First-principles data

compound; space group; method; result
tetragonal Pt3Ge; No. 140; r2SCAN; "width of the hyperbolic range of photon energy 0.00 eV; chroma C* 1; lightness L* 80; redness a* 1; yellowness b* 0.00; least plasma energy over polarisations 1.70 eV"
monoclinic calcium diantimonide; No. 11; r2SCAN; "width of the hyperbolic range of photon energy 0.00 eV; chroma C* 2; lightness L* 79; redness a* -1; yellowness b* 2; least plasma energy over polarisations 1.09 eV"
CaZnPb; P63mc; r2SCAN; "width of the hyperbolic range of photon energy 0.00 eV; chroma C* 5; lightness L* 86; redness a* -5; yellowness b* 1; least plasma energy over polarisations 1.17 eV"
rhombohedral SnPt4Li7Sb3; No. 160; r2SCAN; "width of the hyperbolic range of photon energy 0.00 eV; chroma C* 55; lightness L* 82; redness a* 7; yellowness b* 54; least plasma energy over polarisations 5.32 eV"
cubic PtMgLi2; No. 216; r2SCAN; "width of the hyperbolic range of photon energy 0.00 eV; chroma C* 13; lightness L* 88; redness a* -4; yellowness b* 13; least plasma energy over polarisations 6.08 eV"
orthorhombic Cu4Te4I; No. 71; r²SCAN+rVV10; "width of the hyperbolic range of photon energy 1.52 eV; chroma C* 16; lightness L* 69; redness a* -1; yellowness b* 16; least plasma energy over polarisations 0.54 eV"
orthorhombic AuNiSr4; No. 26; r2SCAN; "width of the hyperbolic range of photon energy 0.00 eV; chroma C* 12; lightness L* 84; redness a* -2; yellowness b* 11; least plasma energy over polarisations 2.06 eV"
orthorhombic NiMgGe; No. 62; r2SCAN; "width of the hyperbolic range of photon energy 0.00 eV; chroma C* 11; lightness L* 77; redness a* 3; yellowness b* 10; least plasma energy over polarisations 3.52 eV"
tetragonal Tl2Au2Br; No. 139; r²SCAN+rVV10; "width of the hyperbolic range of photon energy 1.05 eV; chroma C* 7; lightness L* 66; redness a* -6; yellowness b* -2; least plasma energy over polarisations 0.83 eV"
hexagonal In3Hg2TaSe2; No. 187; r²SCAN+rVV10; "width of the hyperbolic range of photon energy 0.00 eV; chroma C* 7; lightness L* 88; redness a* -3; yellowness b* 7; least plasma energy over polarisations 1.50 eV"
SrIn4P; Cmcm; r2SCAN; "width of the hyperbolic range of photon energy 0.38 eV; chroma C* 1; lightness L* 88; redness a* -1; yellowness b* 1; least plasma energy over polarisations 1.63 eV"
hexagonal BiPd2Te; No. 187; r²SCAN+rVV10; "width of the hyperbolic range of photon energy 0.00 eV; chroma C* 5; lightness L* 84; redness a* 2; yellowness b* 5; least plasma energy over polarisations 4.83 eV"
Mg3AuGa2Al3; P-62m; r2SCAN; "width of the hyperbolic range of photon energy 0.00 eV; chroma C* 3; lightness L* 85; redness a* 3; yellowness b* 0.00; least plasma energy over polarisations 5.77 eV"
hexagonal HgCa2N; No. 194; r²SCAN+rVV10; "width of the hyperbolic range of photon energy 1.18 eV; chroma C* 21; lightness L* 74; redness a* 0.00; yellowness b* 21; least plasma energy over polarisations 2.83 eV"
orthorhombic ZnPtSi; No. 62; r2SCAN; "width of the hyperbolic range of photon energy 0.00 eV; chroma C* 2; lightness L* 74; redness a* 2; yellowness b* -1; least plasma energy over polarisations 4.08 eV"
tetragonal Ag16O5; No. 111; r2SCAN; "width of the hyperbolic range of photon energy 0.00 eV; chroma C* 13; lightness L* 66; redness a* -6; yellowness b* 12; least plasma energy over polarisations 0.08 eV"
cubic BiPtLi2; No. 216; r2SCAN; "width of the hyperbolic range of photon energy 0.00 eV; chroma C* 13; lightness L* 60; redness a* 9; yellowness b* -9; least plasma energy over polarisations 5.84 eV"
hexagonal MgBaGe4; No. 191; r2SCAN; "width of the hyperbolic range of photon energy 0.15 eV; chroma C* 1; lightness L* 82; redness a* -1; yellowness b* 0.00; least plasma energy over polarisations 3.54 eV"
hexagonal SnHgK; No. 194; r²SCAN+rVV10; "width of the hyperbolic range of photon energy 1.28 eV; chroma C* 3; lightness L* 73; redness a* -3; yellowness b* 1; least plasma energy over polarisations 2.86 eV"
orthorhombic Al2BaSi2; No. 63; r2SCAN; "width of the hyperbolic range of photon energy 0.02 eV; chroma C* 4; lightness L* 77; redness a* 2; yellowness b* -4; least plasma energy over polarisations 1.77 eV"
tetragonal Sn2PbBa; No. 123; r2SCAN; "width of the hyperbolic range of photon energy 0.00 eV; chroma C* 1; lightness L* 91; redness a* 1; yellowness b* 1; least plasma energy over polarisations 3.90 eV"
hexagonal PtCaP; No. 194; r²SCAN+rVV10; "width of the hyperbolic range of photon energy 0.90 eV; chroma C* 15; lightness L* 81; redness a* -2; yellowness b* 15; least plasma energy over polarisations 1.92 eV"
orthorhombic Li4KSb4; No. 71; r²SCAN+rVV10; "width of the hyperbolic range of photon energy 1.79 eV; chroma C* 7; lightness L* 72; redness a* -1; yellowness b* -7; least plasma energy over polarisations 3.35 eV"
cubic Zn2PdLi; No. 225; r2SCAN; "width of the hyperbolic range of photon energy 0.00 eV; chroma C* 25; lightness L* 94; redness a* -7; yellowness b* 23; least plasma energy over polarisations 8.57 eV"
tetragonal SnBi2Te2; No. 139; r2SCAN; "width of the hyperbolic range of photon energy 0.00 eV; chroma C* 3; lightness L* 90; redness a* 2; yellowness b* -2; least plasma energy over polarisations 5.64 eV"
tetragonal tantalum disilicide; No. 139; r2SCAN; "width of the hyperbolic range of photon energy 0.00 eV; chroma C* 3; lightness L* 74; redness a* 1; yellowness b* 3; least plasma energy over polarisations 5.04 eV"
hexagonal ReNbSi; No. 189; r2SCAN; "width of the hyperbolic range of photon energy 0.00 eV; chroma C* 4; lightness L* 79; redness a* -4; yellowness b* 1; least plasma energy over polarisations 2.14 eV"
trigonal CdMg3CaB; No. 164; r2SCAN; "width of the hyperbolic range of photon energy 0.00 eV; chroma C* 4; lightness L* 95; redness a* -1; yellowness b* 4; least plasma energy over polarisations 2.21 eV"
tetragonal Bi4SiTe5; No. 87; r2SCAN; "width of the hyperbolic range of photon energy 0.00 eV; chroma C* 2; lightness L* 90; redness a* 1; yellowness b* -1; least plasma energy over polarisations 7.36 eV"
hexagonal AlSrSi; No. 187; r2SCAN; "width of the hyperbolic range of photon energy 0.15 eV; chroma C* 6; lightness L* 68; redness a* -6; yellowness b* -2; least plasma energy over polarisations 3.18 eV"
hexagonal Rh6ScSiP3; No. 174; r2SCAN; "width of the hyperbolic range of photon energy 0.00 eV; chroma C* 4; lightness L* 77; redness a* -3; yellowness b* 3; least plasma energy over polarisations 2.02 eV"
half-Heusler LiInGe; F-43m; r2SCAN; "width of the hyperbolic range of photon energy 0.00 eV; chroma C* 1; lightness L* 74; redness a* 1; yellowness b* 0.00; share of sunlight that a flat surface absorbs 52 %"